First-principles data

Compound & Symmetry & Case & Theory & Remark & Formation energy [eV] \\
\hline
Mg3Cd4ZnO8 & Pmm2 & neutral Mg vacancy (site 2 of 2), 32-atom cell, from the pure elements & PBEsol & - & 7.1 \\
orthorhombic Ca$_2$SnS$_4$ & Ama2, No. 40 & neutral S vacancy (site 3 of 3), 28-atom supercell, referenced to the pure elements & vdW-DF3-opt2 & doubtful: it includes the strain energy of another functional's geometry & 1.3 \\
tetragonal La$_2$AgAu$_3$Sn$_4$ & P$\bar{4}$m2, No. 115 & neutral Sn vacancy (site 1 of 3), 30-atom supercell, referenced to the pure elements & PET-OMat-S (machine-learned potential) & - & 0.9 \\
trigonal Mo$_3$SnS$_5$Se$_3$ & P3m1, No. 156 & neutral Sn on the S site (site 1 of 5), 36-atom supercell, referenced to the pure elements & r²SCAN+D3(BJ) & - & 3.1 \\
tetragonal SrLa$_3$Au$_4$ & P4/mmm, No. 123 & neutral La vacancy (site 3 of 3), 32-atom supercell, referenced to the pure elements & r²SCAN+SOC & - & 1.9 \\
monoclinic Pb$_7$Se$_3$Te$_4$ & Cm, No. 8 & neutral Te on the Pb site (site 7 of 7), 42-atom supercell, referenced to the pure elements & PBEsol & doubtful & 1.9 \\
rhombohedral SrNiCu$_2$ & R3m, No. 160 & neutral Cu vacancy (site 2 of 2), 32-atom supercell, referenced to the pure elements & r2SCAN & - & 0.9 \\
tetragonal Ti$_3$Ru$_2$Cu & P4/mmm, No. 123 & neutral Ti on the Ru site, 24-atom supercell, referenced to the pure elements & HSE06 & doubtful: it includes the strain energy of another functional's geometry & 2.9 \\